Task: estimate the DFT-PBEsol result for FePtPdNi (Pmmm).
Answer: V/N 13.0 A^3/atom

Task: estimate the DFT-PBEsol result for tetragonal ordered Mg₀.₆Cd₀.₄O (I4/mmm) (+2.4% biaxial strain in the (100) plane).
Answer: V/N 11.5 A^3/atom

Task: estimate the DFT-PBEsol result for W2MoSi6 (C2/m) (+1.5% uniaxial strain along [100]).
Answer: V/N 13.5 A^3/atom

Task: estimate the DFT-PBEsol result for tetragonal PbZnSnSe₄ (I4̄).
Answer: V/N 30.4 A^3/atom